DFT results

slab model of the orthorhombic Pca21 HfO2 (100) surface (free-standing, 6 cation layers), polar axis c, at +3% biaxial strain, bare by LDA on r2SCAN+rVV10 geometries (remark: not checked against measurements; it may have no barrier to the lower form; only metastable) => surface energy per unit area (mean of both faces, relative to the equally strained crystal) 1.7 J m⁻², E − E_bulk(monoclinic P21/c, unstrained) 658.9 meV per cation, magnitude of the vacuum-level step across the film 0.00 eV
a free-standing (112) film of 8 cation layers cut from tetragonal (P42/nmc) Hf0.5Zr0.5O2, indexed on a 3.6 × 3.6 × 5.2 Å cell, Hf and Zr in alternate planes, with 3 HF taken up on each face per 37 Å² cell by r2SCAN+rVV10 (remark: not checked against measurements; it may have no barrier to the lower form; only metastable) => surface energy per unit area (mean of both faces, relative to the crystal and free HF at 0 K) -0.9 J m⁻², total energy referenced to the bulk monoclinic (P21/c) crystal and isolated HF molecules at T = 0 K -169.1 meV per cation, E − E_min (E_min: lowest energy found for this film) 68 meV per cation
unsupported (010) nanosheet comprising 6 cationic layers of m-ZrO2 (P21/c), with 2 HCl taken up on each face per 27 Å² cell by r2SCAN on r2SCAN+rVV10 geometries (remark: not checked against measurements) => surface energy per unit area (mean of both faces, relative to the crystal and free HCl at 0 K) -0.1 J m⁻², total energy referenced to the bulk monoclinic (P21/c) crystal and isolated HCl molecules at T = 0 K -38.0 meV per cation, adsorption energy per HCl relative to the bare film (negative if favorable) -1.274 eV